formula	space group	method	calculated E_g (direct) [eV]	observed
MnO2	No. 60	r2SCAN+U+rVV10	1.42	MnO2 (β, P42/mnm): band gap 0.26 eV
TlTaO3	No. 227	r²SCAN	1.45	-